wurtzite aluminum nitride by DFT (r2SCAN) => formation energy per atom -1.6 eV/atom [expt.: formation enthalpy -318 kJ/mol (hexagonal, 298.15 K)]
Na₃SrMo₄O₁₂ (#229) by DFT (r2SCAN) => formation energy per atom -2.3 eV/atom
sphalerite zinc selenide by DFT (r2SCAN) => formation energy per atom -0.9 eV/atom [expt.: formation enthalpy -163 kJ/mol (298 K)]
tetragonal perovskite BTO by DFT (r2SCAN) => formation energy per atom -3.4 eV/atom [expt.: formation enthalpy -1659.8 kJ/mol, or -3.4405 eV/atom (298 K)]
MgZn₂O₃ (#160) by DFT (r2SCAN) => formation energy per atom -2.0 eV/atom